clean amorphous InGaZnO4, surface Ga atom (bonded to 3 O, and to F of the adsorbate; 1.7 Å below the adsorbate-free surface's top heavy atom; one of 2 alike) beside reacted NF3 (split into NO (with O from the slab, on O), F (on In and Zn) and 2 × F (on Ga)), coverage 0.86 per nm² | r2SCAN ΔSCF on r2SCAN+rVV10 geometries (remark: its lab check passed, but had no case like this; one small patch, and a learned potential made the glass; other products may be lower) | ΔE_B(Ga 2p3/2) relative to the substrate line -0.12 eV | initial-state contribution to the substrate-referenced gallium 2p3/2 binding-energy shift -0.61 eV | ΔBE_final(Ga 2p3/2) vs. substrate peak 0.49 eV
hydroxylated β-Ga2O3(010) (5.8 terminal OH/nm², 5.8 bridging OH/nm²), surface Ga atom (bonded to 6 O; 3.2 Å below the surface's top heavy atom; one of 4 alike) | r2SCAN ΔSCF on r2SCAN+rVV10 geometries (remark: its lab check passed, but had no case like this) | ΔE_B(Ga 2p3/2) relative to the substrate line 0.00 eV | initial-state contribution to the substrate-referenced gallium 2p3/2 binding-energy shift -0.12 eV | ΔBE_final(Ga 2p3/2) vs. substrate peak 0.12 eV
pristine GaN (10-10) facet, surface Ga atom (bonded to 3 N, and to S of the adsorbate; 0.1 Å above the adsorbate-free surface's top heavy atom) beside reacted H2S (split into SH (on Ga) and H (on N)), coverage 1.01 per nm² | PBEsol ΔSCF on r2SCAN+rVV10 geometries (remark: its lab check passed, but had no case like this; other products may be lower) | ΔE_B(Ga 2p3/2) relative to the substrate line 0.38 eV
OH-terminated α-quartz SiO2(0001) with 9.7 OH nm⁻² as geminal silanols, Ga atom (bonded to 3 C, and to O of the surface) of intact adsorbed GaMe3, coverage 0.70 per nm² | PBEsol ΔSCF on r2SCAN+rVV10 geometries (remark: not checked against measurements) | ΔE_B(Ga 2p3/2) with Ga bonded to 3 C in gas-phase GaMe3 as zero -1.21 eV
pristine GaAs (110) facet, surface Ga atom (bonded to 3 As, and to O of the adsorbate; 0.5 Å below the adsorbate-free surface's top heavy atom; one of 2 alike) beside intact adsorbed MoO2Cl2, coverage 0.74 per nm² | HSE06 ΔSCF on r2SCAN+rVV10 geometries (remark: its lab check passed, but had no case like this) | ΔE_B(Ga 2p3/2) relative to the substrate line 0.12 eV
bare InP(110), Ga atom (in C2H6Ga; bonded to 2 C, and to P of the surface) of reacted GaMe3 (split into C2H6Ga (on P) and CH3 (on In)), coverage 0.68 per nm² | HSE06 ΔSCF on r2SCAN+rVV10 geometries (remark: not checked against measurements; other products may be lower) | ΔE_B(Ga 2p3/2) with Ga bonded to 3 C in gas-phase GaMe3 as zero -0.72 eV